DFT results

DFT (PBE) gives AgBaF3 (space group Pm-3m, no. 221) (remark: doubtful: the gap is so narrow that the bands may be inverted) a hole mass (harmonic mean over directions) of 1.008 m_e.

DFT-LDA gives a 2D form of ε-indium monoselenide (space group P-6m2, no. 187) (1 layer) (remark: doubtful) a hole mass (harmonic mean over directions) of 3.304 m_e.

PBE+D3(BJ) predicts that Zn6Se3TeS2 (space group P2, no. 3) has a hole mass (harmonic mean over directions) of 0.370 m_e.

DFT (PBEsol) predicts that Mg2TiGeO6 (space group R3, no. 146) has a hole mass (harmonic mean over directions) of 1.578 m_e.

DFT (PBEsol) predicts that Ac4O4Br3Cl (space group I4mm, no. 107) has a hole mass (harmonic mean over directions) of 0.721 m_e, a shear modulus (Hill average) of 32.71 GPa, a Young's modulus (Hill average) of 83.64 GPa, a highest zone-centre vibration of the computed cell of 481.7 cm⁻¹, an energy of mixing from AcOCl and AcOBr in the P4/nmm structure of 4.409 meV/atom and a Poisson's ratio (Hill average) of 0.278.

RPBE predicts that Ag4AlIn3Te8 (space group C2, no. 5) has a hole mass (harmonic mean over directions) of 0.142 m_e.

DFT-LDA predicts that LiY3S3TeSe (space group P-6) has a hole mass (harmonic mean over directions) of 0.709 m_e and an energy of mixing from LiY3S3Se2 and LiY3S3Te2 in the P-62m structure of -3.157 meV/atom.

DFT-LDA predicts that a 2D form of InGaSe2 (space group R3m, no. 160) (2 layers) has a hole mass (harmonic mean over directions) of 1.799 m_e.